{"formula": "freestanding corundum-type Al2O3 (α phase, R-3c) nanosheet with (0001) faces and a thickness of 7 cation layers", "case": "indexed on a 4.8 × 4.8 × 13.0 Å cell, 2×2 cell, bare, doped with 1 In for Al per 78 Å² cell, dopants in the second cation layer", "xc": "r²SCAN+rVV10", "remark": "not checked against measurements", "mean change on doping in the bond vectors of cation layer 7 (counted from the face near the dopants) [Å]": 0.00}